Calculated properties

## Zr2Br7Cl [P1]
rVV10 results
remark: doubtful: it includes the strain energy of another functional's geometry
energy relative to the composition-weighted average of ZrCl4 and ZrBr4 in their P2/c forms: 0.963 meV per atom